DFT results

rhombohedral CsGeCl3 (space group R3m); G0W0 with the Wannier-Mott model (from r2SCAN); lowest direct excitonic transition energy from G₀W₀ and the Bethe–Salpeter equation 3.23 eV
Mg$_{2}$IrH$_{5}$ (space group No. 63); G0W0 with the Wannier-Mott model (from r2SCAN); lowest direct excitonic transition energy from G₀W₀ and the Bethe–Salpeter equation 1.48 eV
CsCaAs (space group No. 129); G0W0 with the Bethe-Salpeter equation (from r2SCAN); lowest direct excitonic transition energy from G₀W₀ and the Bethe–Salpeter equation 2.41 eV; theoretical E$_{b}$ of the optical-gap exciton 0.38 eV
Ba3SbI3 (space group Pm-3m); G0W0 with the Wannier-Mott model (from r2SCAN); lowest direct excitonic transition energy from G₀W₀ and the Bethe–Salpeter equation 1.88 eV
K$_{2}$NaAlH$_{6}$ (space group No. 225); G0W0 with the Bethe-Salpeter equation (from r2SCAN); lowest direct excitonic transition energy from G₀W₀ and the Bethe–Salpeter equation 4.98 eV; theoretical E$_{b}$ of the optical-gap exciton 0.63 eV
cubic CsSnBr3 (space group Pm-3m); G0W0 with the Wannier-Mott model (from r2SCAN); lowest direct excitonic transition energy from G₀W₀ and the Bethe–Salpeter equation 1.18 eV
Ag$_{2}$PdCl$_{5}$ (space group No. 2); G0W0 with the Wannier-Mott model (from r2SCAN); lowest direct excitonic transition energy from G₀W₀ and the Bethe–Salpeter equation 0.43 eV
Ba$_{2}$MgB$_{6}$O$_{12}$ (space group No. 148); G0W0 with the Bethe-Salpeter equation (from r2SCAN); lowest direct excitonic transition energy from G₀W₀ and the Bethe–Salpeter equation 7.54 eV; theoretical E$_{b}$ of the optical-gap exciton 1.37 eV
Ca$_{2}$PN$_{3}$ (space group No. 64); G0W0 with the Wannier-Mott model (from r2SCAN); lowest direct excitonic transition energy from G₀W₀ and the Bethe–Salpeter equation 4.44 eV
SrCaO$_{2}$ (space group No. 166); G0W0 with the Bethe-Salpeter equation (from r2SCAN); lowest direct excitonic transition energy from G₀W₀ and the Bethe–Salpeter equation 5.61 eV; theoretical E$_{b}$ of the optical-gap exciton 0.52 eV
La$_{3}$Cu$_{3}$Sb$_{4}$ (space group No. 220); G0W0 with the Wannier-Mott model (from r2SCAN); lowest direct excitonic transition energy from G₀W₀ and the Bethe–Salpeter equation 0.66 eV
K$_{2}$HfS$_{3}$ (space group No. 70); G0W0 with the Bethe-Salpeter equation (from r2SCAN); lowest direct excitonic transition energy from G₀W₀ and the Bethe–Salpeter equation 3.31 eV; theoretical E$_{b}$ of the optical-gap exciton 0.57 eV
Sr$_{2}$H$_{3}$Br (space group No. 164); G0W0 with the Wannier-Mott model (from r2SCAN); lowest direct excitonic transition energy from G₀W₀ and the Bethe–Salpeter equation 3.88 eV
Mg$_{7}$Si$_{2}$O$_{8}$(OH)$_{6}$ phase A; G0W0 with the Bethe-Salpeter equation (from r2SCAN); lowest direct excitonic transition energy from G₀W₀ and the Bethe–Salpeter equation 7.64 eV; theoretical E$_{b}$ of the optical-gap exciton 0.85 eV
α-boron oxide (space group No. 152); G0W0 with the Bethe-Salpeter equation (from r2SCAN); lowest direct excitonic transition energy from G₀W₀ and the Bethe–Salpeter equation 8.39 eV; theoretical E$_{b}$ of the optical-gap exciton 2.16 eV
YScCl6 (space group R3); G0W0 with the Bethe-Salpeter equation (from r2SCAN); lowest direct excitonic transition energy from G₀W₀ and the Bethe–Salpeter equation 5.62 eV; theoretical E$_{b}$ of the optical-gap exciton 1.73 eV
NaH$_{2}$BS$_{3}$O$_{12}$ (space group No. 1); G0W0 with the Bethe-Salpeter equation (from r2SCAN); lowest direct excitonic transition energy from G₀W₀ and the Bethe–Salpeter equation 8.69 eV; theoretical E$_{b}$ of the optical-gap exciton 1.69 eV